Computed values

We ran HISS on Pt on Si's site in diamond cubic Si (Fd-3m) (net spin 0 μB at charge 0 and 1 μB at charge -1) (remark: the spin is unsure; this method missed its lab check) and found that its E(0/−) - E$_{VBM}$ is 1.03 eV and its E$_{CBM}$ - E(0/−) is 0.39 eV. Experiment gives Si (Fd-3m) a defect level above the valence band of 0.42 eV (for Pt, acceptor, lower of two levels). Experiment gives Si (diamond, Fd-3m) a defect level below the conduction band of 0.25 eV (for Pt, acceptor).
When scandium on the magnesium site in rutile MgF$_2$ (P4$_2$/mnm) is calculated with hybrid DFT (HSE06) (remark: less sure for a partly filled d or f shell; the host's gap may be too narrow; this method missed its lab check), the E(+/0) - E$_{VBM}$ is 7.72 eV and the E$_{CBM}$ - E(+/0) is 1.75 eV.
We ran DD-RSH-CAM on Ga on Y's site in YAG (Y3Al5O12) (Ia-3d) (remark: the host's gap may be too wide) and found that its E(+/0) - E$_{VBM}$ is 2.25 eV, its E$_{CBM}$ - E(+/0) is 5.84 eV, its E(0/2−) - E$_{VBM}$ is 6.33 eV and its E$_{CBM}$ - E(0/2−) is 1.76 eV.
When lead on the gallium site in α-Ga$_2$O$_3$ (R$\bar{3}$c) is calculated with G0W0@r2SCAN + r2SCAN relaxation energies (remark: spin-orbit coupling matters here, and is left out; a charge may not be stable; the host's gap may be too narrow; not converged with the cell's size; not checked against measurements), the E(+/0) - E$_{VBM}$ is 3.86 eV and the E(0/−) - E$_{VBM}$ is 3.73 eV.
We ran hybrid DFT (HSE06) on a defect pair of lithium on the gallium site and a vacant nitrogen site in wurtzite GaN (P6$_3$mc) (net magnetization 0 μB (q = +1), 1 μB (q = 0)) (remark: one charge is never the lowest (negative U)) and found that its E(+/0) - E$_{VBM}$ is 1.40 eV and its E$_{CBM}$ - E(+/0) is 1.82 eV.
We ran r2SCAN with HSE06 band edges on Si on N's site in Ta3N5 (Cmcm) (on the 8f site with 4 Ta neighbours at a mean 2.12 Å) (remark: a lower state may be missing; a charge may not be stable; this method missed its lab check) and found that its E(5+/3+) - E$_{VBM}$ is 1.87 eV and its E$_{CBM}$ - E(5+/3+) is 0.40 eV.
We ran hybrid DFT (HSE06) on calcium on the zirconium site in ZrPbO$_3$ (Pbam) (remark: the host's gap is unsure) and found that its E(0/2−) - E$_{VBM}$ is 0.69 eV and its E$_{CBM}$ - E(0/2−) is 3.19 eV.
We ran hybrid DFT (HSE06) on a defect pair of carbon on the oxygen site and a hydrogen interstitial defect in alpha-Al$_2$O$_3$ (R$\bar{3}$c) (minimum-energy configuration at every charge state) (remark: not checked against measurements) and found that its E(+/0) - E$_{VBM}$ is 2.57 eV, its ∂(ε(+1/0) − E$_{VBM}$)/∂P is -5 meV/GPa and its pressure derivative of the (+1/0) level depth below the conduction-band minimum is 56 meV/GPa.